Calculated properties

| Crystal | Symmetry | Case | Theory | Remark | Result | experiment |
|---|---|---|---|---|---|---|
| 4H-CSi | - | B interstitial (B_i), spin-polarized, total moment 0 μB at charge state +3 and 1 μB at charge state +2, not the lowest-energy structure but a metastable one at charge state +2 | r2SCAN meta-GGA | this method missed its lab check | transition level ε(+3/+2) measured from the VBM 0.96 eV; transition level ε(+3/+2) measured down from the CBM 1.65 eV | - |
| monoclinic HfO2 | - | Hf-site Fe (Fe_Hf), minimum-energy configuration at every charge state | HSE06 hybrid DFT | not checked against measurements | transition level ε(-1/-2) measured from the VBM 3.54 eV; pressure dependence of the (-1/-2) level above EV, d(ET − EV)/dP 30 meV/GPa; d[EC − ε(-1/-2)]/dP -30 meV/GPa | - |
| CuAu-ordered GaAlAs2 | P-4m2 | Na on Ga's site, an ordered alloy | r2SCAN with HSE06 band edges | may be too deep; only probably shallow | transition level ε(0/-1) measured from the VBM 0.13 eV; transition level ε(0/-1) measured down from the CBM 1.71 eV | - |
| zinc-blende SZn | #216 | Zn-site Sn (Sn_Zn), total magnetic moment 0 μB for q = +2 and 1 μB for q = +1 | HISS | this method missed its lab check | transition level ε(+2/+1) measured from the VBM 2.04 eV; transition level ε(+2/+1) measured down from the CBM 1.89 eV | - |
| sphalerite ZnSe | - | Zn-site B | HSE06 + a hydrogenic model with r2SCAN's band mass | not converged with the cell's size; the host's gap may be too narrow; this method missed its lab check | transition level ε(+1/0) measured from the VBM 2.40 eV; transition level ε(+1/0) measured down from the CBM 0.02 eV | ZnSe (F-43m): defect level below the conduction band 25.6 meV (for B, donor) |
| β-Si3N4 | P63/m | Cd on Si's site, net spin 1 μB at charge +1 and 2 μB at charge 0 | HSE06 hybrid DFT | the spin is unsure | transition level ε(+1/0) measured from the VBM 0.19 eV; transition level ε(+1/0) measured down from the CBM 5.58 eV | - |
| zinc-blende Si0.5Ge0.5 | #216 | vacancy–Sb complex (V_Ge–Sb_Si), ordered compound, not a random alloy, M_tot(q = -1) = 0 μB, M_tot(q = -2) = 1 μB | r2SCAN meta-GGA | it has rearranged away from the named sites; the same atoms are lower as another defect; this method missed its lab check | transition level ε(-1/-2) measured from the VBM 0.43 eV; transition level ε(-1/-2) measured down from the CBM 0.34 eV | - |
| HfO4Si | #141 | Hf-site Mg (Mg_Hf) | DD-RSH-CAM | - | transition level ε(0/-2) measured from the VBM 2.28 eV; transition level ε(0/-2) measured down from the CBM 6.59 eV | - |
| α-GaN | - | Ga-site Na (Na_Ga) | HSE06 hybrid DFT | the host's gap may be too narrow | transition level ε(+1/0) measured from the VBM 0.56 eV; transition level ε(+1/0) measured down from the CBM 2.65 eV; transition level ε(0/-1) measured from the VBM 0.85 eV; transition level ε(0/-1) measured down from the CBM 2.37 eV; transition level ε(-1/-2) measured from the VBM 1.17 eV; transition level ε(-1/-2) measured down from the CBM 2.04 eV | - |
| GaInO4Zn | #160 | Zn-site Ag (Ag_Zn) | DD-RSH-CAM | less sure for a partly filled d or f shell; the host's gap may be too wide; this method missed its lab check | transition level ε(+1/0) measured from the VBM 1.71 eV; transition level ε(+1/0) measured down from the CBM 2.76 eV; transition level ε(0/-1) measured from the VBM 3.02 eV; transition level ε(0/-1) measured down from the CBM 1.44 eV | - |
| baddeleyite (O2Zr) | - | H–vacancy complex (H_i–V_O), minimum-energy configuration at every charge state | HSE06 hybrid DFT | not checked against measurements | transition level ε(-1/-2) measured from the VBM 5.12 eV; pressure dependence of the (-1/-2) level above EV, d(ET − EV)/dP 6 meV/GPa; d[EC − ε(-1/-2)]/dP -10 meV/GPa | - |
| bixbyite In2O3 | #206 | In-site Co (Co_In), minimum-energy configuration at every charge state | r2SCAN meta-GGA | its two charges lie on unlike sites or axes; one charge would lose its carrier to a band; not checked against measurements | transition level ε(0/-1) measured from the VBM 1.72 eV; pressure dependence of the (0/-1) level above EV, d(ET − EV)/dP 23 meV/GPa; d[EC − ε(0/-1)]/dP 11 meV/GPa | - |
| HfZrO4 | Cmmm | Y on Zr's site | DD-RSH-CAM | a lower state may be missing; the carriers may be the host's own; a charge may not be stable; this method missed its lab check | transition level ε(+1/0) measured from the VBM 0.83 eV; transition level ε(+1/0) measured down from the CBM 5.62 eV | - |
| zinc-blende GaP | #216 | Ga-site W (W_Ga) | DD-RSH-CAM | spin-orbit coupling matters here, and is left out; less sure for a partly filled d or f shell | transition level ε(+1/0) measured from the VBM 1.13 eV; transition level ε(+1/0) measured down from the CBM 1.18 eV; transition level ε(0/-1) measured from the VBM 1.59 eV; transition level ε(0/-1) measured down from the CBM 0.72 eV | - |
| zinc-blende GaAs | F-43m | interstitial Ti | HSE06 hybrid DFT | a lower state may be missing; spin-orbit coupling matters here, and is left out; less sure for a partly filled d or f shell; this method missed its lab check | transition level ε(+2/+1) measured from the VBM 0.56 eV; transition level ε(+2/+1) measured down from the CBM 0.80 eV | - |
| beta-MoSi2 | #180 | Cu interstitial (Cu_i) | HSE06 hybrid DFT | an unsure finite-size correction; a lower state may be missing; a less sure level; less sure for a partly filled d or f shell; this method missed its lab check | transition level ε(+1/0) measured from the VBM 0.51 eV; transition level ε(+1/0) measured down from the CBM 0.02 eV | - |